- BaCdS2 (Pnma), gap: G0W0, wavelength: 589, thickness: 500: r2SCAN+rVV10 with independent particles and G0W0's gap variation of the optical absorption onset with polarisation 0.34 eV, linear absorption coefficient at a wavelength of 589 nm 0.00 per μm, theoretical maximum solar cell efficiency for a film 500 nm thick 2.7 %, ε_∞ (IPA) 5.22, V-number 15.4